Within optB86b-vdW on r2SCAN geometries, Os in solid solution in titanium disilicide in Fddd (chemical potentials bounded by the elemental phases or spontaneous vacancy formation, competing compounds not considered) (remark: the same calculation in r2SCAN missed its lab check) is found to have an activation energy for Ti-vacancy-mediated diffusion at equilibrium under Ti-rich conditions, referenced to the most stable site of 7.95 eV and an equilibrium Ea for Ti-vacancy-assisted diffusion from the ground-state site, Si-rich of 6.21 eV.